r²SCAN gives the F–Mg complex (F_O–Mg_Al) in corundum (alumina) (in the q = 0 charge state) a Bader atomic charge at a single Al site (distance to defect centre: 2.8 Å) of 2.51 e, a Bader atomic charge at a single O site (distance to defect centre: 2.9 Å) of -1.67 e, a mean Bader charge on 2 O atoms at 3.0 Å from the defect centre of -1.67 e, a Bader atomic charge at a single Al site (distance to defect centre: 3.2 Å) of 2.51 e, a Bader atomic charge at a single O site (distance to defect centre: 3.3 Å) of -1.67 e and a Bader atomic charge at a single O site (distance to defect centre: 3.4 Å) of -1.67 e.